DFT results

With B2GP-PLYP-D3(BJ)//ωB97X-D3(BJ), we obtain for the vapor-phase elimination of atomic Br from RhClBr2 to give RhClBr (remark: not checked against measurements; a ground state's spin is unsure) a ΔE_diss(0 K) of 2.02 eV.
Calculations on the NCO⁻ + BCl2 fragmentation channel in DEA to gaseous BCl2(NCO) with ωB97M-V//ωB97X-D3(BJ) (remark: not checked against measurements) yield a thermochemical threshold at 0 K of 2.26 eV.
With r2SCAN, we obtain for F_i migration in cubic NiAl in Pm-3m (highest saddle point along the three-dimensional migration path, F adjacent to 3 Al and 2 Ni) a d_min(F-Al) of 1.78 Å, a d_min(F-Ni) of 1.98 Å, a d(F–nearest ideal Al site) of 1.49 Å and a site-to-site distance d for the F jump of 1.44 Å.
With r2SCAN ΔSCF, we obtain for a Zn atom (neighbours O at 1.93, 1.95, 1.97 and 2.11 Å; nearest metal Ga at 2.87 Å; 2.52 Å from the defect) at interstitial H (charge +1; as a hydroxyl; nearest metals Zn at 2.5 Å, Zn at 2.5 Å, In at 2.6 Å, In at 2.8 Å and In at 3.1 Å) in amorphous InGaZnO4 (remark: not checked against measurements; a learned potential made the glass; includes a lasting rearrangement of the glass; without the cell's charged background, about 0.2 eV higher per unit of positive charge) a zinc 2p core-level binding energy minus its mean value in the film without defects of 0.05 eV.
Calculations on the transition state of the gas-phase reaction MoOF4 + SiH(OSiH3)3 → MoO(Si(OSiH3)3)F3 + HF (singlet path; second reactant: a molecular model of a hydride; surface modeled: silica) with ωB97X-D3(BJ) (remark: another of the model's groups binds in the highest saddle, which may lie too low) yield a H-F distance (forming bond) of 1.21 Å and a Mayer bond order between the bond-forming H and F atoms of 0.38.
With LDA, we obtain for polar orthorhombic (Pca21) ZrO2 with In on 12.5% of the cation sites and compensating vacancies on 3.12% of the O sites (stress-free, one quasi-random Zr28In4O62 cell, uniform polarization reversal with oxygen crossing the cation planes, through Pbcm) (remark: not checked against measurements) an energy barrier for polarization reversal of 132.0 meV per formula unit, a ΔE(reversed − initial), same dopant site occupancy of 5.7 meV per formula unit and a P_s = ΔP/2 along the c axis of 68.9 μC cm⁻².
With ωB97M-V//ωB97X-D3(BJ), we obtain for the gas-phase dissociative ionization e⁻ + GeF2(NH2)2 → GeF(NH2)2 + F⁺ + 2 e⁻ (remark: not checked against measurements) a thermochemical threshold at 0 K of 22.97 eV.
Calculations on Si3H8* dissociation to SiH3SiHSiH3* + H* over Si-precovered, Si-terminated tetragonal MoSi2(112) (16.9 adatoms/nm²) (1.24 nm² surface supercell) with harmonic transition-state theory on optB88-vdW//rev-vdW-DF2 (remark: the same calculation in rev-vdW-DF2 missed its lab check on clean surfaces' barriers; the surface itself rearranges; the layer rearranges into a lower form than its reference; the layer has a lower arrangement that the search missed; counts from the reactant's rearranged layer) yield a base-10 logarithm of the forward reaction rate constant in s⁻¹ at 200 °C of 7.7, a base-10 logarithm of the forward reaction rate constant in s⁻¹ at 300 °C of 8.4, a base-10 logarithm of the forward reaction rate constant in s⁻¹ at 400 °C of 8.9 and a log10(k_rev/s⁻¹) at 300 °C, per site at unit coverages of -2.8.
Calculations on the isolated neutral Ca–Y diatomic system (energetically lowest electronic state obtained) with scalar-relativistic r2SCAN yield an energy gap between the two lowest electronic configurations found at 1.3 Å of 0.27 eV, an energy gap between the two lowest electronic configurations found at 1.4 Å of 0.40 eV, an energy gap between the two lowest electronic configurations found at 1.5 Å of 0.49 eV, an energy gap between the two lowest electronic configurations found at 1.6 Å of 0.42 eV, an energy gap between the two lowest electronic configurations found at 1.8 Å of 0.44 eV and an energy gap between the two lowest electronic configurations found at 2 Å of 0.07 eV.
With PBEsol, we obtain for the band of the O-H stretch of OH bonded to two Al (one mode per cell) at the reacting site after the step O-H* + SiH3(NSi2H6) → O-SiH3* + disilazane on hydroxylated α-Al2O3(0001) (15.3 bridging OH/nm²) (1.4 nm² supercell) (remark: not checked against measurements; the product may have lower forms; rough, from few k-points) a per-cell infrared absorption intensity summed over x and y in the surface plane of 140 km/mol.
With HSE06-D3(BJ) on r2SCAN+rVV10 geometries, we obtain for a parallel bilayer of H-WTe2 on H-MoTe2 in AbA CaC stacking (sites lettered from the bottom, anions in capitals, strained to a common lattice) (remark: not checked against measurements) a change in electrostatic potential from the bottom vacuum to the top vacuum of 79.9 mV.
With RPBE on rescaled rev-vdW-DF2 geometries, we obtain for Si substituting for one Mo atom at a depth of 2.1 Å in Mo(110) (remark: the same calculation in rev-vdW-DF2 missed its lab check on pure metals) an E_f(Si_Mo) with respect to solid Si and Mo of -0.32 eV and an E_seg (vs. equivalent site 4.4 Å deep, negative when this site is preferred) of 0.12 eV.
Calculations on the silylation channel of the gas-phase WOCl4 + SiH4 reaction leading to WO(SiH3)Cl3 + HCl with ωB97M-V//ωB97X-D3(BJ) (remark: not checked against measurements) yield a ΔH_rxn at 298 K of 59.9 kJ mol⁻¹, a reaction Gibbs energy Δ_rG at 100 °C and 1 bar of 53.6 kJ mol⁻¹, a reaction Gibbs energy Δ_rG at 200 °C and 1 bar of 51.9 kJ mol⁻¹, a reaction Gibbs energy Δ_rG at 300 °C and 1 bar of 50.1 kJ mol⁻¹ and a reaction Gibbs energy Δ_rG at 400 °C and 1 bar of 48.1 kJ mol⁻¹.
With transition-state theory on rev-vdW-DF2//r2SCAN+rVV10, we obtain for pentakis(dimethylamido)tantalum adsorbed on OH-terminated amorphous HfO2 (6.7 OH nm⁻²) (1.19 nm² surface unit cell) (remark: not checked against measurements; a lower, reacted state exists; one patch of a glass that a learned potential made) an Arrhenius activation energy for molecular desorption (250 °C) of 1.01 eV, a decadic logarithm of the molecular desorption rate constant in s⁻¹ at 150 °C of 8.1, a decadic logarithm of the molecular desorption rate constant in s⁻¹ at 250 °C of 10.5, a decadic logarithm of the molecular desorption rate constant in s⁻¹ at 350 °C of 12.0 and a decadic logarithm of the molecular desorption rate constant in s⁻¹ at 450 °C of 13.1.
With r2SCAN ΔSCF, we obtain for P_Ga in zinc-blende GaAs in F-43m (charge +2, atom: P with 4 As at 2.38 Å, part of the defect) (remark: such values missed their lab check, which had only other elements; the reference defect: metastable, as the same atoms form a lower defect; one k-point can split like atoms by about 0.3 eV) a P 2p BE shift due to initial-state effects, relative to the P-on-Ga defect at q = 0 of 1.90 eV.
Calculations on gaseous LaH(OMe)2 (name: hydridodimethoxolanthanum) with PBE0-D3(BJ)//ωB97X-D3(BJ) (remark: not checked against measurements) yield a vertical ionization potential of 8.00 eV, an adiabatic IP (cation undergoes rearrangement) of 6.83 eV, a vertical electron affinity of 0.52 eV, an electron affinity E(optimized neutral) − E(optimized anion) of 0.57 eV and a negative-ion vertical detachment energy of 0.68 eV.
Calculations on (cyclopentadienyl)tris(dimethylamido)hafnium adsorbed on a full inhibitor layer of trimethylamine (bound by NMe3 → C3H8N* + ½ H2; 3.4 per nm²) on pristine W(110) (1.48 nm² surface unit cell) with rev-vdW-DF2//r2SCAN+rVV10 (remark: not checked against measurements) yield an adsorption energy for molecular (undissociated) adsorption, negative if favorable of -0.63 eV.
Calculations on a near-interface Si dangling-bond defect backed by one N and two C at nitrided SiO2 on 4H-SiC(11-20) (0.6 Å into the 4H-SiC from interface 1, total charge 0, reaction: Si-F + H2O → Si-OH + HF) with r2SCAN+rVV10 + transition-state theory with a kT/h prefactor (remark: one path at one site in one model; an end point may not be fully relaxed; not checked against measurements) yield a log10 k_−1 (k_−1 in s⁻¹, reverse step, ZPE-corrected) at 125 °C of 8.8 and a log10 k_−1 (k_−1 in s⁻¹, reverse step, ZPE-corrected) at 400 °C of 10.7.
Calculations on Li3Zn2Sn4 in P63/mmc (r2SCAN structure) with r2SCAN + SOC yield a mean Fermi velocity v_F of 6.35 ×10⁵ m/s.
With r2SCAN+rVV10, we obtain for rearranged bare β-Ga2O3(010) after HCl adsorption to a coverage of 10.2 nm⁻² (surface unit cell of 1.37 nm²) (remark: a rebuilt layer, which a real surface needn't reach) a N_broken (back bonds, per cell) of 10.
Calculations on N_i in zinc-blende GeSi (ordered structure, -1 charge state, defect concentration 1×10²⁰ cm⁻³, electron-phonon scattering neglected) with PBEsol (partly with r2SCAN force constants) + T-matrix and Boltzmann transport (remark: the same calculation in r2SCAN missed its lab check on dopants that give free carriers; from a small supercell, whose images affect the defect strongly; the real, disordered material conducts heat much less well) yield a κ_L at 200 K of 54.5 W/m·K, a κ_L at 400 K of 31.7 W/m·K and a κ_L at 600 K of 23.5 W/m·K.
With ωB97M-V/SMD//B3LYP-D4, we obtain for the second transition state in the aqueous cleavage of the Ge-Ge bond of GeH(GeH3)2-GeH3 (a cluster model of germanium) by OH⁻ (3 further explicit waters, etchant at 1 mol/L, direct path with no adduct; at this point: H transfer) an IAO-derived charge of the germanium center of 0.56 e and an IAO atomic charge on the departing Ge atom of -0.04 e.
With r2SCAN ΔSCF on HSE06 geometries, we obtain for a Hf atom (bonded to 6 O at 1.91 to 2.19 Å; 1.7 Å into the monoclinic HfO2 from the interface) in a stack of monoclinic-phase (001) HfO2 on top of a-SiO2 (remark: atoms' shifts narrowly missed their lab check; one small model of the interface; the frozen core made Hf's shifts 21% too large in test molecules) a Hf 4f core-level shift (CLS) referenced to the mean binding energy within the m-HfO2 layer of -0.33 eV.
With r2SCAN, we obtain for the V_Au–N complex in cubic AuAl2 in Fm-3m (N coordinated by 4 Al) (remark: rough, from a coarse k-mesh) an Ω_rel of -8.5 Å³.